DFT results

[PBEsol] triclinic BiSb₅WO₁₂ (P1): B0 = 39 GPa
[r2SCAN] tetragonal GaZn₂CaSi (I4mm): B0 = 73 GPa
[PET-OMAD-S (machine-learned potential)] AgGaGeO4 (I-4): B0 = 72 GPa
[PET-OMat-S (machine-learned potential)] orthorhombic ordered Mg₀.₂₅Cd₀.₇₅S₀.₅Se₀.₅ (Fmm2): B0 = 49 GPa
[MACE-MPA-0 (machine-learned potential)] monoclinic ordered CaAl₁.₅In₀.₅O₄ (Pm): B0 = 137 GPa
[PET-OMAD-S (machine-learned potential)] Sc6AlSn (P4/mmm): B0 = 61 GPa
[MACE-MPA-0 (machine-learned potential)] tetragonal AlGaCu (P4/nmm): B0 = 86 GPa
[HSE03] RbCs4AuP2 (R-3m): B0 = 17 GPa
[rigid-ion Morse (force field)] orthorhombic Zr₂MgO₅ (Cmcm): B0 = 162 GPa
[PBEsol] triclinic ordered MgSi₀.₂₅Ge₀.₇₅N₂ (P1): B0 = 160 GPa
[PET-OMat-S (machine-learned potential)] In3AlN3Sb (Cm): B0 = 91 GPa
[PBEsol] orthorhombic InTl₂Mo₃Hf₆ (Cmmm): B0 = 133 GPa